DFT results

DFT (PBEsol) predicts that tetragonal KAgC₂ (space group P4/mmm, tetragonal) has a formation energy of 0.43 eV per atom.

LDA+SOC gives cubic KRbNaInF₆ (space group F4̄3m, cubic) a formation energy of -2.92 eV per atom.